First-principles data

| crystal | system | functional | remark | result |
|---|---|---|---|---|
| clean W(110) | reaction Ru(tmm)(CO)3 → C7H5O3Ru* + H* (by C-H scission; Ru(tmm)(CO)3 = tricarbonyl(trimethylenemethane)ruthenium) at a full inhibitor layer of butanethiol (bound by BuSH → C4H9S* + ½ H2; 6.1 per nm²), less one molecule per cell,, 1.48 nm² cell | r2SCAN+rVV10 | the reference layer relaxed to a lower form | Bader charge of the reacting C atom at the transition state -0.62 e; Bader charge of the reacting H atom at the transition state -0.09 e |
| a-HfO$_{2}$ (6.7 OH/nm²) | H2O adsorbed on a full inhibitor layer of iodoethane (bound by EtI → C2H5* + I*; 1.7 per nm²), 1.19 nm² cell | transition-state theory on optB88-vdW//r2SCAN+rVV10 | r2SCAN+rVV10 missed its lab check on layers' densities and losses; one patch of a glass that a learned potential made | Arrhenius activation energy for molecular desorption (250 °C) 0.62 eV; log10(k$_{des}$/s⁻¹) for molecular desorption at 150 °C 8.8; log10(k$_{des}$/s⁻¹) for molecular desorption at 250 °C 10.2; log10(k$_{des}$/s⁻¹) for molecular desorption at 350 °C 11.2; log10(k$_{des}$/s⁻¹) for molecular desorption at 450 °C 11.8 |
| a-SiO$_{2}$ (4.1 OH/nm²) | reaction O-H* + AlHMe2 → O-AlHMe* + CH4 (AlHMe2 = hydridodimethylaluminium) at a full inhibitor layer of (dimethylamino)trimethylsilane (bound by SiMe3(NMe2) + H* → SiC3H9* + C2H7N; 2.8 per nm²), less one molecule per cell,, 1.45 nm² cell, gas at 10 Pa | transition-state theory on rev-vdW-DF2//r2SCAN+rVV10 | not checked against measurements; one patch of a glass that a learned potential made; the slab has a lower form; with estimated vibrations | log10 of the site-normalized net reaction rate in s⁻¹ at 150 °C, with competing channels neglected 0.3; log10 of the site-normalized net reaction rate in s⁻¹ at 250 °C, with competing channels neglected -0.1; log10 of the site-normalized net reaction rate in s⁻¹ at 350 °C, with competing channels neglected -0.3 |
| clean Cu(111) | bis(ethylcyclopentadienyl)ruthenium adsorbed on a full inhibitor layer of isopropanol (bound by iPrOH → C3H7O* + ½ H2; 3.4 per nm²), less one molecule per cell,, 1.48 nm² cell | transition-state theory on rev-vdW-DF2//r2SCAN+rVV10 | not checked against measurements; with estimated vibrations | Arrhenius activation energy for molecular desorption (250 °C) 0.72 eV; log10(k$_{des}$/s⁻¹) for molecular desorption at 150 °C 9.7; log10(k$_{des}$/s⁻¹) for molecular desorption at 250 °C 11.3; log10(k$_{des}$/s⁻¹) for molecular desorption at 350 °C 12.4 |
| TiN(100) (clean surface) | inhibitor layer of 1,3-diisopropylimidazol-2-ylidene (bound by IiPr → C9H15N2* + ½ H2), 1.78 nm² cell | rev-vdW-DF2//r2SCAN+rVV10 | r2SCAN+rVV10 missed its lab check on layers' densities and losses; its electronic state is in doubt | saturation coverage, until sites run out or further molecules gain over 0.5 eV less than the first 1.7 molecules per nm² |
| amorphous MoO3 with 4.1 OH per nm² (a model of molybdenum's native oxide), carrying the product of Ru(chd)(CO)3 → Ru(chd)(CO)2* + CO | reaction Ru(chd)(CO)2* + H2 → RuH(CO)2(chd·H)*, 1.46 nm² cell, gas at 10 Pa | transition-state theory on r2SCAN+rVV10 | not checked against measurements; its electronic state is in doubt; one patch of a glass that a learned potential made; the precursor's own reaction is doubtful; the product can fall back, so it assumes a further step that takes 1 s; with estimated vibrations | log10 of the site-normalized net reaction rate in s⁻¹ at 150 °C, with competing channels neglected -6.6; log10 of the site-normalized net reaction rate in s⁻¹ at 250 °C, with competing channels neglected -7.3; log10 of the site-normalized net reaction rate in s⁻¹ at 350 °C, with competing channels neglected -7.8; log10 of the site-normalized net reaction rate in s⁻¹ at 450 °C, with competing channels neglected -8.2 |
| clean Ru(0001) | HfI4 adsorbed on a full inhibitor layer of bis(dimethylamino)dimethylsilane (bound by SiMe2(NMe2)2 → SiC6H17N2* + ½ H2; 1.9 per nm²), less one molecule per cell,, 1.57 nm² cell | transition-state theory on r2SCAN+rVV10 | not checked against measurements; with estimated vibrations | Arrhenius activation energy for molecular desorption (250 °C) 4.36 eV; log10 of the prefactor of molecular desorption in s⁻¹ at 250 °C 18.5; log10(k$_{des}$/s⁻¹) for molecular desorption at 150 °C -33.5; log10(k$_{des}$/s⁻¹) for molecular desorption at 250 °C -23.5; log10(k$_{des}$/s⁻¹) for molecular desorption at 350 °C -16.8 |
| NH$_{2}$/H-terminated Si(100)-(2×1) (one of each per dimer, all NH$_{2}$ on the same side of the dimer row) | reaction N-H* + MoCl5 → N-MoCl4* + HCl, 1.18 nm² cell, gas at 10 Pa | transition-state theory on optB88-vdW//r2SCAN+rVV10 | r2SCAN+rVV10 missed its lab check on sticking probabilities; a higher saddle may lie on the way; includes a rearrangement of the surface; other bonds change too; the adsorbed by-product has given its proton to another atom; the adsorbed molecule has a nearly broken bond; the saddle covers only part of the step; the saddle may be that of another motion | log10 of the site-normalized net reaction rate in s⁻¹ at 150 °C, with competing channels neglected 4.1; log10 of the site-normalized net reaction rate in s⁻¹ at 250 °C, with competing channels neglected 4.1; log10 of the site-normalized net reaction rate in s⁻¹ at 350 °C, with competing channels neglected 4.1; log10 of the site-normalized net reaction rate in s⁻¹ at 450 °C, with competing channels neglected 4.1 |